First-principles data

| crystal | system | theory | remark | mean phonon-defect scattering rate from the mass change alone (4 THz) [ns⁻¹] | mean phonon-defect scattering rate from the mass change alone (6 THz) [ns⁻¹] | mean phonon-defect scattering rate from the mass change alone (8 THz) [ns⁻¹] | mean phonon-defect scattering rate from the mass change alone (12 THz) [ns⁻¹] | mean phonon-defect scattering rate from the mass change alone (16 THz) [ns⁻¹] | mean phonon-defect scattering rate from the mass change alone (24 THz) [ns⁻¹] |
|---|---|---|---|---|---|---|---|---|---|
| diamond (carbon) | point defect Pd(C), q = +1, S = 1/2, n_def = 1 × 10²⁰ cm⁻³, no scattering by free electrons or holes | r²SCAN + T-matrix and Boltzmann transport | this method missed its lab check on dopants that give free carriers; leaves out scattering by the defect's spin or reorientation; rough, as its spin state depends on the k-points | 4.5 | 64 | 860 | 120 | 62 | 76 |